Zr4FeCu3 [P4/mmm, No. 123]
functional: r2SCAN
net magnetic moment: 0.28 μB per atom

Pb4S2SeTe [Pm], neutral S-on-Se antisite, 32-atom cell
functional: HSE12s
theoretical widest gap near the Fermi level: 0.573 eV
theoretical gap between filled and empty levels: 0.573 eV

TaMo2Si6 [C222, No. 21], neutral V_Si (next to 2 Mo, 5 Si and 3 Ta), 36-atom cell
functional: r2SCAN+SOC
density of states within about 0.4 eV of the Fermi level: 0.338 states/eV per atom

BaPdZn2 [Cmcm], (001) surface, 7.6 Å film
functional: r2SCAN
mean distance to the nearest neighbour: 2.684 Å
distance between the film's outermost nuclei: 6.232 Å
shortest distance between two atoms: 2.500 Å